Task: estimate the r2SCAN result for tin impurity at the (10-13)[1-210] symmetric tilt boundary in hexagonal close-packed ruthenium (Ru substitutional site, 3.6 Å off the boundary plane, 1 solute/0.67 nm²) (remark: this method missed its lab check).
Answer: E_seg relative to a substitutional site in bulk Ru (negative if bound) -0.06 eV

Q: What does r2SCAN give for Pt at the coincidence interface of Ru(0001) with O-terminated α-quartz SiO2(0001) (substituting for Ru 2.8 Å from the interface plane, one solute atom per 0.82 nm², matched at 13:4 surface cells, rotated by 13.9°, SiO2 strained by -0.9% and -0.9%) (remark: not checked against measurements; an idealized interface, with no sites tried inside the SiO2)?
A: The E_seg relative to a substitutional site in bulk Ru (negative if bound) is -0.13 eV.

Task: estimate the RPBE result for F at the coincidence interface of Ru(0001) with TiN(001) (one solute atom per 1.01 nm², matched at 16:11 surface cells, rotated by 4.3°, TiN strained by 3.1% and -0.2%) (remark: not checked against measurements; an idealized interface, with no sites tried inside the TiN).
Answer: segregation energy at the most stable site, relative to a substitutional site in bulk Ru (negative = favorable segregation) -3.46 eV

Task: estimate the r2SCAN result for tin at the coincidence-lattice interface between Ru(0001) and the Si-terminated (111) face of cubic 3C-SiC (substituting on the most compressed Ru site, one solute atom per 0.76 nm², matched at 4:3 surface cells, rotated by 30°, SiC strained by 1.4% and 1.4%) (remark: not checked against measurements; an idealized interface, with no sites tried inside the SiC).
Answer: E_seg relative to a substitutional site in bulk Ru (negative if bound) 0.40 eV